[r²SCAN+rVV10] py adsorbed on a clean ruthenium (10-10) surface (py = pyridine), 1.09 intact molecules per nm²: E_def,surf = 0.32 eV, molecular deformation energy on adsorption = 3.40 eV, adsorbate-slab interaction energy, excluding deformation energies = -6.98 eV, E_ads,nl (nonlocal dispersion part of the adsorption energy) = -0.74 eV
[HSE06-D3(BJ)//r²SCAN+rVV10 with a ωB97M-V cluster correction] fully Si–OH terminated 4H-SiC(0001) surface, reaction O-H* + WF6 → O-WF5* + HF (first ligand exchange), 0.98 nm² surface cell (remark: r2SCAN+rVV10 missed its lab check on barriers; a lower path may exist; on the hexagonally stacked one of this polytype's two terraces): activation barrier relative to the adsorbed state = 0.94 eV, transition-state energy relative to the separated reactants = 0.62 eV, reverse barrier (from the adsorbed state) = 0.85 eV, energetic span of the reaction path, desorption included (largest rise from any state to a later one) = 0.94 eV
[DFT (r2SCAN)] baddeleyite (zirconium(IV) oxide), pair made of a Hf substitutional on Zr and a vacancy on the O sublattice, charge 0, on the O site with 4 Zr at 2.15 to 2.27 Å, atom: Hf with 6 O at 2.02 to 2.24 Å, part of the defect (remark: the vacancy's electrons may be shared out unevenly): ground-state partial charge on hafnium from Bader analysis = 2.50 e
[optB86b-vdW on r²SCAN geometries] RhAl [Pm-3m], K migration by the vacancy mechanism, on Al's site, paired with a vacancy of Al (remark: not checked against measurements): solute–vacancy binding energy (positive = attractive) = -0.07 eV
[DD-PBE0] missing oxygen atom in amorphous In-Ga-Zn oxide with In, Ga and Zn in the atomic ratio 5:1:3, EF at the CBM, referenced to ½O2 (remark: a learned potential made the glass; not checked against measurements): standard deviation across samples of the minimum formation energy over all sites, charge +2 = 0.17 eV
[DFT (LDA)] Li/Hf co-substituted AlN in the layered hexagonal phase, kept flat, with cation-site fractions of 12.5% and 25%, respectively, fully relaxed, single Al30Hf12Li6N48 SQS (remark: not checked against measurements): total energy relative to the wurtzite structure = 3.1 meV per formula unit
[dielectric-dependent r²SCAN hybrid on r²SCAN geometries] AlAs [F-43m], In on Al's site at the Al core of the 90° Shockley partial, Burgers vector 1/6⟨112⟩, line along ⟨110⟩, glide plane (111), core structure: glide set, with the double-period reconstruction, one defect per 16.1 Å of line (remark: the same calculation in r2SCAN missed its lab check in Si): binding energy to the dislocation in charge state 0 (positive = attractive) = 0.34 eV
[RPBE ΔSCF on r²SCAN+rVV10 geometries] bare (110)-oriented tungsten surface, Cl atom (bonded to Al, and to W of the surface) of intact adsorbed AlMe2Cl, coverage = 0.88/nm2 (remark: not checked against measurements; at best metastable, as a reacted form is lower): core-level Cl 2p3/2 binding-energy shift (relative to Cl bonded to Al in gaseous AlMe2Cl, after adding the adsorbate-free surface's work function) = -1.62 eV
[PBEsol on HSE06 geometries] hafnium zirconate (HfZrO4) [Pc, monoclinic], pair made of a W substitutional on Hf and interstitial O, polar orthorhombic phase, Hf and Zr in alternate (001) planes, charge -1, spin 1/2, about C1 symmetry, nucleus: Zr with 7 O at 2.05 to 2.28 Å, 3.48 Å from the atom with the most spin (remark: not checked against measurements): CQ(⁹¹Zr) = -34.3 MHz
[r²SCAN+rVV10] α-cristobalite SiO2(101) with a single-silanol surface concentration of 4.9 × 10¹⁴ cm⁻², reaction Ga-O-H* + LaCp3 → Ga-O-La(C5H5)2* + CpH (next cycle's ligand exchange; following O-H* + GaMe3 → O-GaMe2* + CH4 and then O-GaMe2* + H2O → O-GaMe(OH)* + CH4 and then O-GaMe(OH)* + H2O → O-Ga(OH)2* + CH4; the grafted Ga is bonded to one O and one OH of the surface), 1.63 nm² supercell (remark: this method missed its lab check on barriers; the reference surface relaxed to a lower form; the starting fragment isn't quite the equation's): energy barrier relative to the adsorbed reactants = 0.51 eV, transition-state energy relative to the separated reactants = -1.01 eV, back-reaction barrier from the surface-bound products = 0.66 eV, overall barrier for reaction and desorption, taken as the largest uphill energy difference from any earlier to any later state = 0.90 eV
[rev-vdW-DF2] H loss from SiH2I2* to give SiHI2* and H* on the Si-terminated (112) facet of tetragonal-phase WSi2 already carrying 5.6 I adatoms per nm², surface cell area 1.24 nm² (remark: the layer has a lower arrangement that the search missed; the barrier may be too high, as the path starts above the reactants' lowest state; the surface itself rearranges; the layer rearranges into a higher form than its reference, and a lower one may exist; may include a further rebuilding of the surface; a lower path, on which other bonds change too, may exist): r(Si···H) of the scissile bond in the transition structure = 1.63 angstrom, rigid-slab imaginary frequency at the first-order saddle point, given as a positive number = 415 cm^-1, net Bader charge on the adsorbate in the activated complex = -0.31 e, ΔZPE‡ (forward) = -0.10 eV
[G0W0@ωB97X-D3(BJ)//ωB97X-D3(BJ)] gaseous CoI(CO)2, name: dicarbonyliodocobalt (remark: not checked against measurements): ionization energy of occupied level 7, counted from the highest, degenerate levels grouped = 9.7 eV, ionization energy of occupied level 8, counted from the highest, degenerate levels grouped = 10.3 eV, ionization energy of occupied level 9, counted from the highest, degenerate levels grouped = 10.7 eV, ionization energy of occupied level 10, counted from the highest, degenerate levels grouped = 10.9 eV, ionization energy of occupied level 11, counted from the highest, degenerate levels grouped = 11.2 eV, ionization energy of occupied level 12, counted from the highest, degenerate levels grouped = 11.5 eV
[DFT (r2SCAN)] amorphous In-Zn-O with In:Zn = 1:1, O atom (bonded to 1 In and 2 Zn; 3.52 Å from the defect) at an O vacancy (charge 0; the missing O was bonded to 1 In and 2 Zn; nearest metals In at 1.2 Å, Zn at 1.8 Å, Zn at 1.8 Å, In at 3.4 Å and Zn at 3.5 Å) (remark: such values missed their lab check; a learned potential made the glass): C_Q(¹⁷O) = 4.00 MHz, EFG tensor asymmetry = 0.50
[r²SCAN+rVV10] clean Au(100) surface after uptake of 17.8 S atoms/nm², 1.34 nm² surface cell (remark: a rebuilt layer, which a real surface needn't reach): q_S from Bader charge analysis, averaged over added S with 3 Au in the first coordination shell = -0.31 e, d_S-Au (avg.), added S bound to 3 Au = 2.323 angstrom
[HSE06 ΔSCF on r²SCAN geometries] a-InGaZnO (In:Ga:Zn = 1:2:1), metal atom (of those within 4 Å) whose 1s level changes most at an O vacancy (charge +2) (remark: not checked against measurements; a learned potential made the glass; without the cell's charged background, about 0.2 eV higher per unit of positive charge; some sites aren't minima in HSE06; some sites include a lasting rearrangement of the glass): minimum In 3d core-level binding-energy shift over 6 In sites (relative to the In mean in the defect-free film) = -0.15 eV, In 3d core-level binding energy shift relative to the In average in the defect-free film (maximum over 6 sites where the atom is In) = 1.14 eV
[HSE06+D3(BJ)] O vacancy in the near-interface region of amorphous HfO2 on a single WS2 layer, at a depth of 3.0 Å in amorphous HfO2 from interface 2, 4-fold coordinated by Hf (remark: one site in one model): spin-only total magnetic moment of the supercell, charge state 0 = 0.00 Bohr magnetons, closest Hf–Hf distance across the vacancy at charge 0 = 3.22 angstrom
[r²SCAN+rVV10] antipolar orthorhombic (Pbca) HfO2 with Be on 3.12% of the cation sites and compensating vacancies on 1.56% of the O sites, clamped to the polar phase's (111) plane at +2% biaxial strain, in its own lowest orientation, one quasi-random Hf31BeO63 cell: volume per cation site = 33.75 Å³, in-plane film stress, averaged over the two in-plane directions (tensile > 0) = 8.2 GPa
[DFT (r2SCAN)] polar orthorhombic (Pca21) Hf0.5Zr0.5O2 with Ba on 6.25% of the cation sites and Nb on 12.5% of the cation sites, cell relaxed to zero stress, single Hf13Zr13Nb4Ba2O64 SQS, lowest-energy polarization inversion path found with no imposed uniformity, 32 f.u. (remark: not checked against measurements; the saddle is unconfirmed): energy barrier for polarization reversal = 6.7 meV per formula unit
[HISS] interstitial O near the interface of amorphous HfO2 on monolayer MoS2, 0.1 Å into the monolayer MoS2 from interface 2, bonded to 3 Hf at charge +2, bonded to 3 Hf at charge -2, Fermi level at the VBM of monolayer MoS2, against O2 molecules (remark: one site in one model; the defect moves or rebonds away from this site; not checked against measurements): formation energy for a defect charge of +2 = -2.03 eV
[DFT (r2SCAN)] fcc Cu Σ11 (332)[1-10] symmetric tilt grain boundary containing Zr solute, Cu substitutional site, 3.3 Å off the boundary plane, 1 solute/1.20 nm² (remark: this method missed its lab check): E_seg vs. substitutional solute in bulk Cu (E_seg < 0: segregation favored) = -0.21 eV
[r²SCAN-D4/SMD//B3LYP-D4] neutral aqueous hydrolysis of MoO2(OH)–OMoO2OH (a cluster mimicking MoO3) at the Mo–O bond, no additional explicit H2O molecules, 1 mol/L etchant, hydrolytic route (remark: this method missed its lab check; the change with temperature is unreliable; the metal has fewer neighbors than in many solids, so may react far more easily than its film; the metal may hold too few waters; ωB97M-V's barriers on metals are below measured ones; forms with a further bridge, which can be much lower, were left out): log10 k (Eyring, per bond, k in s⁻¹, 80 °C, pure water) = 7.6, log10 k (Eyring, per bond, k in s⁻¹, 160 °C, pure water) = 7.7
[r²SCAN+rVV10] Pca2_1 HfO2 (010) slab in vacuum (6 cation layers), top and bottom surfaces each losing 2 O per 26 Å² cell and gaining 2 F per O lost, polar direction c (remark: not checked against measurements; it may have no barrier to the lower form; only metastable): surface energy σ (mean of both faces, relative to the crystal and free HF and H2O at 0 K) = -1.04 J m⁻², energy with respect to the bulk monoclinic (P21/c) phase and isolated HF and H2O molecules at 0 K = -238.8 meV per cation, relative energy (vs. this slab's lowest-energy structure found) = 78 meV per cation, magnitude of the vacuum potential step across the slab = 0.00 eV
[LAK on r²SCAN geometries] amorphous Ga-Zn-O with Ga:Zn = 2:1, Ga atom (with a share of the trapped electrons; neighbours O at 1.91, 1.92 and 1.94 Å; nearest metal Ga at 2.67 Å; 1.65 Å from the defect) at an O vacancy (charge 0; the missing O was bonded to 2 Ga and 1 Zn; nearest metals Ga at 1.4 Å, Ga at 1.7 Å, Zn at 2.1 Å, Ga at 3.5 Å and Ga at 3.8 Å) (remark: such values missed their lab check; a learned potential made the glass): NQCC C_Q for Ga-71 = -18.3 MHz, EFG tensor asymmetry = 0.58
[rev-vdW-DF2 with HSE06 band edges] monoclinic diarsenic triselenide, W substitutional on As, 3-fold Se-coordinated 4e site, d_avg = 2.43 Å, each μ fixed at its elemental-phase value (remark: a lower state may be missing; not checked against measurements): defect formation enthalpy with the Fermi energy at midgap = 1.71 eV, favored charge state for the Fermi level at the gap center = 0.00 e
[DFT (r2SCAN)] amorphous In-Zn-O with In:Zn = 1:2, O atom (bonded to 2 In and 1 Zn; to 3 In and 1 Zn without the defect; 2.79 Å from the defect) at an O vacancy (charge +2; the missing O was bonded to 2 In and 2 Zn; nearest metals Zn at 1.7 Å, In at 2.2 Å, In at 2.3 Å, Zn at 2.9 Å and Zn at 3.2 Å) (remark: such values missed their lab check; a learned potential made the glass): C_Q(¹⁷O) = 2.61 MHz, EFG tensor asymmetry = 0.57
[harmonic transition-state theory on rev-vdW-DF2] TaBr5* → TaBr4* + Br* on the Al-terminated Al3Ta(110) surface with 5.0 C2H5/nm² preadsorbed, surface cell area 1.4 nm² (remark: this method missed its lab check on clean surfaces' barriers; the layer rearranges into a higher form than its reference, and a lower one may exist; may be too fast, as any rise to the separated fragments isn't counted): lg(k_fwd/s⁻¹) at 200 °C = 5.7, lg(k_fwd/s⁻¹) at 300 °C = 7.0, lg(k_fwd/s⁻¹) at 400 °C = 7.9, common logarithm of the reaction probability per surface collision from the gas phase at 300 °C, layer blocking not included = -6.4
[transition-state theory on rev-vdW-DF2//r²SCAN+rVV10] 2×1-reconstructed clean Si(001), reaction SnH4(g) → SnH3* + H* (dissociative adsorption) at the two atoms of one dimer (bare Ge and bare Ge), 2.36 nm² surface cell (remark: r2SCAN+rVV10 missed its lab check on barriers): log10 of the surface reaction rate constant in s⁻¹, starting from the adsorbed state, at 400 °C = 9.0, log10 of the surface reaction rate constant in s⁻¹, starting from the adsorbed state, at 600 °C = 9.6
[HISS] hydrogen interstitial near the heterointerface of an amorphous HfO2 film on amorphous SiO2, 0.1 Å from interface 1 in a-HfO2, bonded to 1 O for q = +1 and to 1 Si for q = -1, EF at the VBM of a-HfO2, relative to H2 molecules (remark: one site in one model; includes a wider rearrangement of the stack; not converged with the cell's size; not checked against measurements): formation energy for a defect charge of -1 = 4.93 eV
[HSE06 on r²SCAN geometries] amorphous Ga2O3, O atom (bonded to 4 Ga; 3.97 Å from the defect) at interstitial H (charge +1; as a hydroxyl; nearest metals Ga at 2.4 Å, Ga at 2.5 Å, Ga at 2.5 Å, Ga at 2.6 Å and Ga at 3.0 Å) (remark: such values missed their lab check; a learned potential made the glass): C_Q(¹⁷O) = 2.31 MHz
[hybrid DFT (HSE06)] V_Si near the interface of HfO2 over SiO2 on Si(001), Si side of interface 1 (upper Si(001) face adjoining SiO2), depth 4.4 Å, site with 4 Si neighbors (remark: one site in one model; a broken-symmetry spin state): spin-only total magnetic moment of the supercell, charge state 0 = 0.00 Bohr magnetons, closest Si–Si distance across the vacancy at charge 0 = 2.83 angstrom, Hirshfeld spin population of the most spin-polarized atom, Si, charge state 0 = 0.48 Bohr magnetons
[transition-state theory on RPBE with r²SCAN+rVV10's prefactor] single Nb atom adsorbed on Al(111) (remark: the same calculation in r2SCAN+rVV10 missed its lab check on barriers; functionals disagree on its spin; the prefactor is assumed, and may be tenfold off): rate constant kex(25 °C) per path for exchange with a surface atom = 190000 s⁻¹, rate constant kex(100 °C) per path for exchange with a surface atom = 5.2e+06 s⁻¹, rate constant kex(250 °C) per path for exchange with a surface atom = 2.2e+08 s⁻¹, rate constant kex(400 °C) per path for exchange with a surface atom = 1.8e+09 s⁻¹
[r²SCAN ΔSCF on r²SCAN+rVV10 geometries] bare TiN (100) substrate, O atom (in CO; bonded to C) of the adsorbed product of the step CoCp(CO)2 → Co(C5H5)(CO)* + CO*, coverage = 0.86/nm2 (remark: not checked against measurements; the product may have lower forms): EB(O 1s) plus adsorbate-free surface work function, minus EB of O bonded to C in gaseous CoCp(CO)2 = -3.21 eV, initial-state part of the O 1s shift (relative to O bonded to C in gaseous CoCp(CO)2, after adding the adsorbate-free surface's work function) = -0.11 eV, final-state (screening) part of the O 1s shift (relative to O bonded to C in gaseous CoCp(CO)2, after adding the adsorbate-free surface's work function) = -3.10 eV